First-principles data

formula & symmetry & theory & remark & B/G ratio & longitudinal acoustic velocity [km/s] & transverse elastic wave velocity vt [km/s] & vm [km/s] & Debye temperature θD [K] & κph,min [W m-1 K-1] \\
\hline
tetragonal Al4 Ca1 Nb2 & I4/mmm & r2SCAN & metallic, and in good metals electrons carry most of the heat & 1.57 & 6.67 & 3.91 & 4.34 & 486 & 1.1 \\
tetragonal Mn6 Rh1 Ru1 & P4/mmm & r2SCAN & metallic, and in good metals electrons carry most of the heat & 1.70 & 5.30 & 3.04 & 3.38 & 417 & 1.1 \\